First-principles data

crystal, theory, differential Ead of O (θ from 1/2 to 1 ML) [eV], energy cost of switching the first and second atomic layers with O on the surface [eV per atom]
O/Al/Pt/Al(111) at +2% strain, the mean of r2SCAN and BEEF-vdW, -5.55, 2.7